With hybrid DFT (HSE06), we obtain for a Si atom (bonded to 1 F at 1.62 Å and 3 Si at 2.34 to 2.46 Å; bonded to the added F; 1.2 Å into the Si from the interface) at an O vacancy with added 2 F (charge 0; 1.5 Å into the amorphous Si4O5N2 from the interface) in a stack of Si4O5N2 film on the Si(001) substrate (remark: one small model of the interface) an IAO-derived net atomic charge q(Si) in the ground state of 0.58 e.
Calculations on a Si atom (bonded to 3 C at 1.83 Å; 2.1 Å from the defect's centre; 5.5 Å into the 4H-SiC from the interface) at a C vacancy (charge +2; 5.6 Å into the 4H-SiC from the interface) in a stack of SiO2 on 4H-SiC(1-100) with hybrid DFT (HSE06) (remark: one small model of the interface) yield an IAO-derived net atomic charge q(Si) in the ground state of 0.96 e.